Within WC, rhombohedral AgAl [R-3m, No. 166] is found to have a density of states within about 0.2 eV of the Fermi level of 0.347 states/eV per atom.

The (010) surface of monoclinic ZrO2 [P21/c] (5.2 Å film) was studied in DFT-LDA, where its electron affinity equals 1.94 eV. Experimentally, ZrO2 (phase not stated) has an electron affinity of 2.5 eV.

rhombohedral ZnGePAs [R3m, No. 160] was studied in DFT-LDA, where its density of states within about 0.2 eV of the Fermi level equals 0.086 states/eV per atom.

B substituting for C (site 3 of 3) in SnSi4C5 [I-4m2] (10% B) was studied in GGA-PBE, where its lattice constant a equals 3.188 Å, its lattice constant c equals 23.09 Å, its mean distance from the doped site to its 4 nearest neighbours equals 2.087 Å and its change in volume per atom equals 1.771 %.

Within GGA-PBEsol, a (11-20) slab of rhombohedral TiBi₂AlO₆ [R-3, No. 148] (5.5-Å-thick slab) is found to have an electron affinity of 3.50 eV.

A (001) slab of fcc aluminum (10.0-Å-thick slab) was studied in GGA-PBEsol, where its work function equals 4.35 eV. In experiments on the (001) surface of Al (Fm-3m), the work function is 4.41 eV (fcc, (001) face).

rhombohedral TiSSe [R3m, No. 160] was studied in PBE+D3(BJ), where its volume equals 19.5 Å³/atom.

A neutral S vacancy defect in hexagonal WSTe [P-6m2, No. 187] (24-atom supercell) was studied in GGA-PBE, where its calculated gap between filled and empty levels equals 0.000 eV.

Within r²SCAN+D4, the (101) surface of LuBa2Cu3O6 [P4/mmm] (7.2 Å film) is found to have a work function of 3.27 eV.

A neutral Si vacancy defect (site 6 of 8) in orthorhombic ordered Ge₀.₀₆₂₅Si₀.₉₃₇₅ [Amm2, No. 38] (32-atom supercell) was studied in r2SCAN meta-GGA, where its mean outward shift of the defect site's first shell of neighbours equals 0.000 Å and its largest shift of a host atom equals 0.077 Å.

The neutral H interstitial in trigonal Al₂Cu [P-3m1, No. 164] (biaxially strained by +2% in the (0001) plane ({111} in cubic notation), cell of 27 atoms) was studied in PBE+D3, where its density of states within about 0.4 eV of the Fermi level equals 0.271 states/eV per atom.

Within GGA-PBE, a (10-10) slab of wurtzite zinc telluride [P6₃mc, No. 186] (14.8-Å-thick slab) is found to have an electron affinity of 3.22 eV. When ZnTe (zincblende, F-43m) is measured, the electron affinity is 3.53 eV.

Within r2SCAN meta-GGA, an Al atom occupying a Si lattice site (site 6 of 6) in monoclinic silicon carbide [Cm, No. 8] (1 in every 12 substituted) (remark: doubtful: the moment doesn't fit the electron count, so bands are partly filled on this k-mesh) is found to have a net spin moment of the cell of 0.554 μB and a largest spin moment on one atom of 0.101 μB.

Within HSE06 hybrid DFT, a (110) slab of zinc-blende aluminum antimonide (8.8-Å-thick slab) is found to have a calculated band gap of 1.38 eV. Measurements on bulk AlSb (F-43m) find a band gap of 1.62 eV (300 K).

A (11-20) slab of rhombohedral ordered Ba₀.₅Sr₀.₅F₂ [R-3m, No. 166] (8.6-Å-thick slab) was studied in GGA-PBE, where its surface energy equals 0.42 J/m2.

Within GGA-PBE, a (100) slab of monoclinic Fe₃Co₂Pt [P2/m, No. 10] (19.0-Å-thick slab) is found to have a calculated band gap of 0.00 eV.

Within DFT-LDA, a Mn atom occupying a Ni lattice site in β-nickel diarsenide (12.5% Mn doping) is found to have a lattice constant a of 4.814 Å, a lattice constant b of 5.745 Å, a lattice constant c of 3.363 Å, a mean distance from the doped site to its 6 nearest neighbours of 2.317 Å and a change in volume per atom of -0.497 %.

A neutral In vacancy defect (site 1 of 3) in trigonal ordered In₀.₇₅Ga₀.₂₅Se [P3m1, No. 156] (32-atom supercell) was studied in PBE+D3(BJ), where its calculated widest gap near the Fermi level equals 0.229 eV and its calculated gap between filled and empty levels equals 0.000 eV.

A thin (11-20)-oriented layer of AlBN₂ (film thickness ~7 Å, {110}-oriented with respect to the parent cubic axes, Sb in place of the outermost Al) was studied in optB88-vdW, where its electron affinity equals 3.04 eV.

A (100) slab of orthorhombic TaW₂ [Fmmm, No. 69] (4.8-Å-thick slab) was studied in GGA-PBE (remark: doubtful: it includes the strain energy of another functional's geometry), where its surface energy equals 3.74 J/m2.

Within r2SCAN meta-GGA, a thin (010)-oriented layer of NiCu₂ (~11 Å thick, outermost Cu replaced by Al) is found to have a work function of 4.67 eV.

Within HSE06 hybrid DFT, a sheet of As2Te3 [C2/m] (1 layer) is found to have a calculated smallest direct gap of 1.203 eV. Experimentally, bulk As2Te3 (C2/m) has a band gap of 1.0 eV (298 K).

Within MACE-MPA-0 (machine-learned potential), tetragonal Sr₂ZrRuO₆ [I4/m, No. 87] is found to have an energy of formation of -2.66 eV/atom.

Within GGA-PBEsol, monoclinic Zn₂SO [Cm, No. 8] is found to have a lattice constant a of 6.105 Å, a lattice constant b of 10.43 Å, a lattice constant c of 5.704 Å, a density of 4.904 g/cm³, a mean distance to the nearest neighbour of 2.063 Å and a β of the conventional cell of 90.00 °.